Within HSE06, MgLa3O [Pm-3m] (at 0.5 GPa) is found to have an average DOS within approximately ±0.2 eV of the Fermi level of 0.542 states/eV per atom.
Within r2SCAN, Ag6Cu [C2/m] (+5.4% shear strain between [100] and [010]) (remark: doubtful) is found to have an average DOS within approximately ±0.2 eV of the Fermi level of 0.243 states/eV per atom.
Within LDA, BIn4PSb4 [R3m] (remark: doubtful: it includes the strain energy of another functional's geometry) is found to have a formation energy of 0.31 eV per atom.
Within TM, AuNi9Sn2 [P4/mmm] is found to have a net magnetic moment μ of 0.19 Bohr magnetons per atom.
C10H16N4O4 [P2_1/c] (at 2 GPa) was studied in r2SCAN, where its calculated VBM–CBM gap equals 3.42 eV.
2H-LiTaS2 [P63/mmc] (-1% uniaxial strain along [1-100]) was studied in PET-OMAD-S (machine-learned potential), where its E_strain equals 0.835 meV/atom and its uniaxial tensile stress (negative in compression) equals -1.705 GPa.
Within SevenNet-0 (machine-learned potential), As4Ir3La2Mn [P-4m2] is found to have a G_Hill of 16.98 GPa, a Young's modulus (Voigt–Reuss–Hill average) of 48.36 GPa, a C11 of 128.5 GPa, a C12 of 99.76 GPa, a C13 of 90.99 GPa and a C33 of 133.1 GPa.
Within DD-r²SCANH, Li2MnCl4 [I-4] (spins parallel) is found to have a maximum local spin moment of 4.578 μ_B.
Se7Y2Zr2 [C2/m] was studied in HSE06, where its volume equals 32.4 Å³ per atom.
RhCoPtAl [Pmmm] (spins up-up-down) was studied in LDA, where its net magnetic moment μ equals 0.15 Bohr magnetons per atom.
RbBr (rubidium bromide) [R3m] (on the lattice of RbCl) was studied in HSE06+BSE, where its binding energy of the first direct exciton equals 0.713 eV, its excitation energy of the lowest-lying bright excitonic state equals 4.870 eV and its n at 589 nm including e–h interaction equals 1.813. In experiments on unstrained RbBr (Fm-3m), the refractive index is 1.532 (at 2000 nm).
MoS4Se4Sn3 [P3m1] was studied in HSE06, where its calculated VBM–CBM gap equals 0.00 eV.
Rb2Sb2Si [Ibam] was studied in DD-RSH-CAM, where its calculated VBM–CBM gap equals 1.42 eV.
Bi2O8TaY [Imm2] was studied in PBEsol, where its polycrystalline transverse sound velocity equals 2.800 km/s and its Debye temperature ΘD from the average sound velocity equals 386.7 K.
Co2CuNi [P4mm] was studied in r2SCAN, where its net magnetic moment μ equals 1.06 Bohr magnetons per atom.
AgNb4Ru5 [C2/m] was studied in HSE06, where its calculated VBM–CBM gap equals 0.00 eV.